Formula	Symmetry	Theory	Remark	Direct optical absorption onset E_onset at 1 μm⁻¹ [eV]	Calculated blueshift of the absorption onset from the bandgap [eV]	Direct optical absorption onset E_onset at 10 μm⁻¹ [eV]	Direct absorption coefficient at 589 nm [per μm]	Ideal solar cell efficiency η (thickness L = 0.5 μm, direct absorption) [%]
rhombohedral Na4Ce3PmS8	R-3m, #166	r²SCAN shifted to the HSE06 gap	4f levels left out	2.90	0.06	5.34	0.00	5.2